{"compound": "triclinic BaGe7P10", "space_group": "P1", "method": "DFT (r2SCAN)", "hydrogenic donor binding energy [meV]": 28.2, "hydrogenic donor radius [Å]": 15.8, "total (electronic + ionic) dielectric constant ε0 for screening of a point charge": 15.7}
{"compound": "(11-20) benitoite-type BaSnSi3O9 surface", "method": "DFT (r2SCAN)", "ionization potential (IP) [eV]": 6.16}
{"compound": "orthorhombic DyCu7Al5", "space_group": "Imm2", "method": "DFT (r2SCAN)", "V/N [Å³ per atom]": 14.2}
{"compound": "La4InSb2", "space_group": "I-42d", "system": "(211) surface", "method": "r2SCAN+rVV10", "surface formation energy [J/m^2]": 1.02}
{"compound": "tetragonal NbP", "space_group": "I41md", "method": "r2SCAN+rVV10", "modulus of rigidity [GPa]": 118, "Young's modulus of elasticity [GPa]": 296}
{"compound": "(010) monoclinic Li4Ca3Si2N6 surface", "space_group": "C2/m", "method": "DFT (r2SCAN)", "surface formation energy [J/m^2]": 1.13}
{"compound": "(331) cubic Sc2OsRh surface", "space_group": "Fm-3m", "method": "r2SCAN+rVV10", "surface formation energy [J/m^2]": 2.53}
{"compound": "tetragonal LiAlS2", "space_group": "I-42d", "method": "hybrid DFT (HSE06)", "magnetization M [μ_B/atom]": 0.00}
{"compound": "(110) B2 LuZn surface", "space_group": "Pm-3m", "method": "DFT (r2SCAN)", "surface formation energy [J/m^2]": 1.34}
{"compound": "Cu3Ag", "space_group": "P4/nmm", "method": "BEEF-vdW", "V/N [Å³ per atom]": 14.0}
{"compound": "triclinic In17AlMo3O36", "space_group": "P1", "method": "hybrid DFT (HSE06)", "V/N [Å³ per atom]": 12.1}
{"compound": "tetragonal BeCdGe2P4", "space_group": "I-4", "method": "r2SCANh", "magnetization M [μ_B/atom]": 0.00}
{"compound": "orthorhombic Ba4(CN2)N2", "space_group": "Pnma", "system": "interstitial Ag atom", "method": "DFT (r2SCAN)", "relaxation volume of one Ag interstitial [Å3]": 59.0, "difference in total cell magnetic moment (with minus without one interstitial Ag atom) [Bohr magnetons]": 0.00}
{"compound": "orthorhombic Y2TeS2", "space_group": "Immm", "method": "DD-r2SCANH with spin-orbit coupling", "theoretical Eg [eV]": 2.91}
{"compound": "(101) orthorhombic LiMg2Ag2 surface", "space_group": "Cmcm", "method": "DFT (r2SCAN)", "surface formation energy [J/m^2]": 0.92}
{"compound": "Ag2CuGeSe4", "space_group": "I-42m", "system": "(114) surface", "method": "r2SCAN+rVV10", "surface formation energy [J/m^2]": 0.51}
{"compound": "(001) tetragonal TbNi2Si2 surface", "space_group": "I4/mmm", "system": "without spin polarization", "method": "DFT (r2SCAN)", "surface formation energy [J/m^2]": 1.88}
{"compound": "(100) Mn3ZnN antiperovskite surface", "method": "DFT (r2SCAN)", "remark": "on the MnZn side of (100), next to Mn", "dissociative adsorption barrier of gas-phase H2 (r2SCAN) [eV]": 0.17, "r2SCAN transition-state energy for H2 dissociation [eV]": 0.17}
{"compound": "monoclinic SrTmF5", "space_group": "C2/c", "method": "DFT (r2SCAN)", "modulus of rigidity [GPa]": 39, "Young's modulus of elasticity [GPa]": 102}
{"compound": "cubic BaNpO3", "space_group": "Pm-3m", "method": "r2SCAN+rVV10", "maximum local magnetic moment [Bohr magnetons]": 2.55, "magnetization [T]": 0.00}
{"compound": "L12 PaIr3", "method": "r2SCAN+rVV10", "modulus of rigidity [GPa]": 144, "Young's modulus of elasticity [GPa]": 370}
{"compound": "tetragonal Tl9NdTe6", "space_group": "I4/m", "method": "r2SCAN+rVV10", "formation energy [eV atom⁻¹]": -0.58}
{"compound": "CaPb3Te4", "space_group": "Cmmm", "method": "DFT (r2SCAN)", "bulk modulus B0 [GPa]": 42}
{"compound": "orthorhombic RbLaF4", "space_group": "Pnma", "method": "hybrid DFT (HSE06)", "theoretical direct band gap [eV]": 9.21}